Within HSE06+MBD-FI (on r2SCAN+rVV10's structures, with its gain from restacking), TiGeTe₄ (P2/m) (scheme: MBD-FI, parts: layers) is found to have an exfoliation energy in HSE06+MBD-FI of 17.73 meV/Å².
Nb₅Se₂ (niobium selenide) (I4/mmm) (scheme: MBD-FI, parts: layers) was studied in HSE06+MBD-FI, where its exfoliation energy in HSE06+MBD-FI equals 40.1 meV/Å².
GeSb2Te4 (R3m) (scheme: MBD-FI, parts: layers) was studied in HSE06+MBD-FI (on r2SCAN+rVV10's structures), where its exfoliation energy in HSE06+MBD-FI equals 17.2 meV/Å².